Computed values

| Formula | System | Functional | Remark | Result |
|---|---|---|---|---|
| potassium adatom on a free-standing trigonal-prismatic (2H) WS2 monolayer | - | hybrid DFT (HSE06) | a shallow level, mostly set by the cell's size; depends on the cell's size; such values missed their lab check | transition level above valence band (+1/0) 1.92 eV; transition level below conduction band (+1/0) 0.44 eV; transition level relative to the vacuum level (+1/0) -4.20 eV |
| single Al impurity atom in amorphous BN with sp² bonding | mean over cells' lowest sites | DFT (r2SCAN) | not checked against measurements; the glass is a bond-switching model; a charge between them is left out, as it didn't stay on the guest; inside a band | transition level above valence band (+3/+1) -0.74 eV |